{"formula": "Cu₂NiSi", "sg": "P2₁/m", "xc": "r2SCAN meta-GGA", "elastic shear modulus [GPa]": 50, "Young's modulus E [GPa]": 138}
{"formula": "CeTh₃Fe₄Si₄", "sg": "P4mm", "xc": "r2SCAN meta-GGA", "elastic shear modulus [GPa]": 45, "Young's modulus E [GPa]": 112}
{"formula": "KWO₃", "sg": "Pn3̄", "xc": "r²SCAN+rVV10", "elastic shear modulus [GPa]": 62, "Young's modulus E [GPa]": 157}
{"formula": "CmTi₂O₆", "sg": "C2/m", "xc": "r²SCAN+U", "elastic shear modulus [GPa]": 67, "Young's modulus E [GPa]": 173}
{"formula": "B20 cobalt monosilicide", "xc": "DFT (PBEsol)", "elastic shear modulus [GPa]": 128, "Young's modulus E [GPa]": 326}
{"formula": "Ni₆RuPt₅", "sg": "P4/mmm", "xc": "r2SCAN meta-GGA", "elastic shear modulus [GPa]": 106, "Young's modulus E [GPa]": 277}
{"formula": "Ruddlesden–Popper Sr₃Fe₂O₅F₂", "xc": "r²SCAN+U", "elastic shear modulus [GPa]": 49, "Young's modulus E [GPa]": 130}
{"formula": "TlIn(BO₃)₂", "sg": "R32", "xc": "r2SCAN meta-GGA", "elastic shear modulus [GPa]": 60, "Young's modulus E [GPa]": 159}
{"formula": "La₂Ni₂S", "sg": "R3̄m", "xc": "DFT (PBEsol)", "elastic shear modulus [GPa]": 30, "Young's modulus E [GPa]": 81}
{"formula": "WCo₆Ga", "sg": "Fm3̄m", "xc": "r2SCAN meta-GGA", "elastic shear modulus [GPa]": 83, "Young's modulus E [GPa]": 219}
{"formula": "V₃Cu₄", "sg": "Cmme", "xc": "DFT (PBEsol)", "elastic shear modulus [GPa]": 53, "Young's modulus E [GPa]": 145}
{"formula": "Ta₃RhGe₂C", "sg": "Fd3̄m", "xc": "DFT (PBEsol)", "elastic shear modulus [GPa]": 122, "Young's modulus E [GPa]": 314}
{"formula": "CrTiO₃", "sg": "P1̄", "xc": "r²SCAN+U", "elastic shear modulus [GPa]": 93, "Young's modulus E [GPa]": 245}
{"formula": "Na₃Ca₂SbO₆", "sg": "Fddd", "xc": "r2SCAN meta-GGA", "elastic shear modulus [GPa]": 56, "Young's modulus E [GPa]": 139}
{"formula": "TiGe₂Si₉N₁₆", "sg": "Pm", "xc": "r2SCAN meta-GGA", "elastic shear modulus [GPa]": 106, "Young's modulus E [GPa]": 276}
{"formula": "Gd₂CrO₆", "sg": "C2/c", "xc": "r2SCAN meta-GGA", "elastic shear modulus [GPa]": 41, "Young's modulus E [GPa]": 107}
{"formula": "Rb2BiInS4", "sg": "P2/c", "xc": "r²SCAN+rVV10", "elastic shear modulus [GPa]": 25, "Young's modulus E [GPa]": 64}
{"formula": "germanium arsenide (GeAs)", "sg": "R3̄", "xc": "r2SCAN meta-GGA", "elastic shear modulus [GPa]": 10, "Young's modulus E [GPa]": 25}
{"formula": "CsW4Ni20Cu4Te4", "sg": "P4/mmm", "xc": "r²SCAN+rVV10", "elastic shear modulus [GPa]": 31, "Young's modulus E [GPa]": 81}
{"formula": "Cs₄CaH₄S", "sg": "I4/m", "xc": "r²SCAN+rVV10", "elastic shear modulus [GPa]": 9, "Young's modulus E [GPa]": 23}
{"formula": "Mg₈Ni₃CdSb₃Te₆", "sg": "P3m1", "xc": "r2SCAN meta-GGA", "elastic shear modulus [GPa]": 29, "Young's modulus E [GPa]": 75}
{"formula": "CuTiTaO₅", "sg": "Pnma", "xc": "r2SCAN meta-GGA", "elastic shear modulus [GPa]": 25, "Young's modulus E [GPa]": 70}
{"formula": "K₂(NO₂)Br", "sg": "Pbca", "xc": "r²SCAN+rVV10", "elastic shear modulus [GPa]": 6, "Young's modulus E [GPa]": 17}
{"formula": "BiPaO₄", "sg": "I4₁/amd", "xc": "r2SCAN meta-GGA", "elastic shear modulus [GPa]": 64, "Young's modulus E [GPa]": 173}